Computed values

Q: What does HSE06+BSE give for ilmenite-type GeO₃Zn?
A: The n_BSE(589 nm) is 2.009.

Q: What does DFT (PBEsol) give for BiLi₂O₄Tl (I4̄2m)?
A: The lowest zone-centre optic mode frequency (negative when imaginary) is 95.02 cm-1, the orientationally averaged electronic relative permittivity ε_r,∞ is 7.277, the n_∞ (orientational average) is 2.698 and the birefringence n_∥ − n_⊥ relative to the optic axis is -0.234.

Task: estimate the DFT (r2SCAN) result for D03 Fe₃Ga (Fm3̄m) (remark: without LO-TO splitting).
Answer: highest-frequency Γ mode without LO–TO splitting 289 cm-1

Task: estimate the revTPSS result for BrSeV (P2₁/m) (at 2 GPa).
Answer: maximum local spin moment 1.921 μ_B